Computed values

| Formula | Space group | Theory | Remark | Energy per atom referenced to the P2/m structure [meV atom⁻¹] |
|---|---|---|---|---|
| MnFe3 | P4/mmm | r²SCAN | doubtful: it includes the strain energy of another functional's geometry | -23.25 |